r2SCAN+rVV10 run on N/Ag(111) with 13.9 N atoms nm⁻² adsorbed on the originally clean surface, periodic surface cell, 0.86 nm² in area (remark: a rebuilt layer, which a real surface needn't reach; from a provisional projection; the slab may be too thin) finished: mean ICOHP per N–Ag bond for added N coordinated to 6 Ag and lying more than 0.6 Å below at least one of them = -2.05 eV, average N-Ag bond order (ICOBI) for added N bonded to 6 Ag (at least one of them more than 0.6 Å above the N) = 0.29